| compound | system | method | remark | result |
|---|---|---|---|---|
| hexafluorobutadiene adsorbed on bare Cu(100) | coverage 0.99 per nm², intact | vdW-DF2 | - | d$_{min}$(C_ads-Cu_surf) 2.05 Å |
| bare α-Al2O3(0001) | surface Al atom (bonded to 3 O, and to Cl of the adsorbate; 0.4 Å above the adsorbate-free surface's top heavy atom; one of 3 alike) beside intact adsorbed GaCl3, coverage 0.73 per nm² | HSE06 ΔSCF on r²SCAN+rVV10 geometries | its lab check passed, but had no case like this; its calibration, in a metal, may not carry over | BE(Al 2p3/2) relative to E$_{vac}$ of the surface prior to adsorption (single-line experimental calibration) 79.05 eV |
| (111) face of silicon with I at a coverage of 2.6 nm⁻² substituting for H in an original termination of one H per outermost atom | recoil ejection of I from the surface, PKA: outermost I with 1 I–Si bond to the surface, direction: outward normal, cell: 1.15 nm², temperature: 0 K | r²SCAN molecular dynamics | not checked against measurements | est. post-escape outward K.E. of I (recoil energy 4.287 eV) 0.19 eV; est. post-escape outward K.E. of I (recoil energy 4.626 eV) 0.61 eV |
| reaction Rh(C2H4)2(acac)* → Rh(CH3C(O)CHC(CH2)O)(C2H4)2* + H* on Rh(111) precovered with 5.7 NH per nm² | 1.57 nm² cell, acac: acetylacetonate | RPBE//rev-vdW-DF2 | the barrier may be far too high, as the path may not begin at the reactant's lowest pose; the reactant is unbound in this method, so this means little | barrier height from the adsorbed reactant to the transition state 2.97 eV |
| elementary step AlHCl$_{2}$* → AlHCl* + Cl* at the Al/Ru-terminated (110) surface of RuAl | - | optB88-vdW//rev-vdW-DF2 | the same calculation in rev-vdW-DF2 missed its lab check | barrier height from the adsorbed reactant to the transition state 0.17 eV; energy of the activated complex relative to the reactant in the gas phase -2.66 eV |
| the reaction SiH3Cl* → SiH3* + Cl* on Si-terminated MnP-type RhSi(011) (axes b < a < c) precovered with 4.4 PF3 per nm² | 1.58 nm² cell | RPBE//rev-vdW-DF2 | it binds differently on the clean surface; the clean surface's value is doubtful | change in apparent activation energy relative to the clean surface, both measured from the gas phase 2.39 eV |
| W_Ir at the Σ3 (112)[1$\bar{1}$0] STGB in CsCl-type IrAl | Ir substitutional site, 1.4 Å off the boundary plane, 1 solute/0.88 nm² | r²SCAN | not checked against measurements | segregation energy relative to a substitutional site in bulk IrAl (negative = favorable segregation) 0.35 eV |
| free-standing ZrO$_{2}$ slab (parent phase: antipolar orthorhombic Pbca, orientation: (001), cation layers: 6) | both surfaces with 2 × (2 F in place of one O) per 53 Å² cell each, indexed to a 10.1 Å × 5.3 Å × 5.1 Å cell | r²SCAN+rVV10 | not checked against measurements | surface stress σ$_{s}$ parallel to the 5.26 Å side of the cell (+ tensile, − compressive) -0.21 N/m; surface stress perpendicular to the 5.26 Å cell edge (tensile positive) 0.73 N/m; absolute in-plane shear surface stress parallel to the 5.26 Å cell edge 0.02 N/m |
| Ge(111), with one Br on each top Ge atom | etch step Cl2(g) → Cl (on a further Br) + Cl (on a further Ge), with the surface's Ge-Br parted, which frees BrCl (the first reaction of Cl2 near the Ge-Ge back bond of (*Ge)3GeBr), 1.25 nm² cell | r²SCAN+rVV10 | - | zero-point vibrational energy correction to the barrier from the adsorbed state -0.02 eV; zero-point energy correction to the transition-state energy, relative to the separated reactants -0.01 eV; ΔZPE of adsorption before reaction 0.01 eV; ZPE correction to the reaction energy (separated reactants → product) 0.02 eV |
| reactant adduct in the vapor-phase protolysis step RhCl2F + HF → RhClF2 + HCl | in the S = 1 spin state | ωB97X-D3(BJ) | - | Rh–Cl distance (bond broken in the reaction) 2.22 Å; Rh–Cl Mayer BO (bond cleaved in the reaction) 0.99; H–F distance (bond broken in the reaction) 0.94 Å; H–F Mayer BO (bond cleaved in the reaction) 0.89; Rh–F separation for the bond created by the reaction 2.29 Å; Rh-F MBO (bond formed on reaction) 0.20 |
| amorphous indium-gallium oxide (1:5 In:Ga) | Ga atom (bonded to 5 O; 3.39 Å from the defect) at interstitial H (charge -1; as a hydroxyl; nearest metals Ga at 2.3 Å, Ga at 2.6 Å, In at 2.7 Å, Ga at 2.8 Å and Ga at 3.1 Å) | LAK on r²SCAN geometries | such values missed their lab check; a learned potential made the glass; metals trap two of the electrons, and in HSE06 such forms are almost never as stable as charge +1 | ⁷¹Ga QCC (C_Q) 12.5 MHz |
| reconstructed clean monoclinic HfO$_{2}$(001) in which each replaced O then gave way to 2 F, at 2.8 per nm² | recoil ejection of HfF2 from the surface, Hf at z$_{top}$ − 1.21 Å (z$_{top}$ = highest atom), HfF$_{2}$ kicked as one unit along the outward normal with its shared ligands, bonded to the surface via 4 Hf-O and 2 F-Hf, A = 1.06 nm², T = 0 K, 21.6 eV recoil, single trajectory, fragment = kicked atoms + ligands that went with them − any that came off | r²SCAN molecular dynamics | - | magnetization inside the outgoing fragment's atomic spheres at 113.37 fs 0.00 Bohr magnetons; magnetization inside the outgoing fragment's atomic spheres at 140.59 fs 0.00 Bohr magnetons; magnetization inside the outgoing fragment's atomic spheres at 169.65 fs 0.00 Bohr magnetons; magnetization inside the outgoing fragment's atomic spheres at 201.2 fs 0.00 Bohr magnetons |
| amorphous InGaZnO$_{4}$ with a low mass density of 4.75 g cm⁻³ | O atom (of a hydroxyl; neighbours In at 2.18 Å (which has 5 O), In at 2.26 Å (5 O), In at 2.28 Å (5 O); H at 0.999 Å; 1.0 Å from the defect) at interstitial H (charge +1; as a hydroxyl; nearest metals In at 2.5 Å, In at 2.5 Å, Zn at 2.6 Å, In at 2.7 Å and In at 2.7 Å) | LAK with a full core hole on r²SCAN geometries | such values missed their lab check; a learned potential made the glass | O K-edge XAS onset shift vs. the same atom in the defect-free structure 2.09 eV; O K-edge XAS centroid shift vs. the same atom in the defect-free structure 1.24 eV |
| the aqueous equilibrium [Ir(H2O)6]³⁺ + SO4²⁻ ⇌ [Ir(SO4)(H2O)5]⁺ + H2O | ligand, in any protonation state: sulfate | ωB97M-V/SMD//B3LYP-D4 with no outer waters | this method missed its lab check; the method's mean absolute error on like measurements is 9.3 log units | log10 K$_{assoc}$ at T = 25 °C 19.0; standard reaction free energy ΔG° at 25 °C -108.2 kJ mol⁻¹ |
| splitting of surface-bound SiH$_{2}$Cl$_{2}$ into adsorbed SiH$_{2}$Cl and one chlorine adatom on the silicon-terminated (111) face of CoSi$_{2}$ precovered with 5.4 cobalt atoms per square nanometer | surface cell area 1.12 nm² | rev-vdW-DF2 | this method missed its lab check on clean surfaces' barriers; the barrier may be far too high, as the path may not begin at the reactant's lowest pose; the program warned about an electronic state | activation energy of the reverse reaction from the separately adsorbed products 2.19 eV; energy of the activated complex relative to the reactant in the gas phase -0.57 eV |
| pristine Pt(100) | recoil ejection of Pt from the surface, 0 K, 1.23 nm² cell, outermost Pt kicked outward along the normal, 8 Pt-Pt bonds to the surface | RPBE on r²SCAN geometries | the same calculation in r2SCAN missed its lab check on differences between elements' cohesive energies | unrelaxed removal energy of neutral Pt (all atoms fixed) 5.47 eV |